DFT results

compound	symmetry	system	functional	remark	result
Lu4CO3	Cmmm	-	DFT-r2SCAN	-	DOS near E_F (about ±0.2 eV) 0.251 states/eV per atom
Cu2P2O7	P21/c	-	DFT-r2SCAN	-	ΔH_f -1.85 eV per atom
RuNi2Si4	R-3m	-	DFT-PBEsol	-	volume per atom 13.2 A^3/atom
Zr5SSe9	P3m1	-	rVV10	-	volume per atom 25.7 A^3/atom
Cd5SnSTeSe4	Cm	-	DFT-HSE06	-	computed electronic band gap 0.00 eV
ZrScGa4	P6/mmm	-	DFT-HSE06	doubtful: it includes the strain energy of another functional's geometry	ΔH_f -0.57 eV per atom
NbRuCo4	F-43m	-0.75% biaxial strain in the (111) plane	MACE-MPA-0 (machine-learned potential)	-	volume per atom 12.3 A^3/atom
La2AgHg	Fm-3m	-	optB86b-vdW	-	average v_F 3.702 10⁵ m/s